PET-OMAD-S (machine-learned potential) predicts that trigonal ZrSiC2 (space group No. 156) has a lowest optical phonon at the zone centre (negative if imaginary) of 12.45 cm⁻¹.
MS2 predicts that tetragonal SrCaZr2O6 (space group No. 121) has a calculated band gap of 4.1 eV.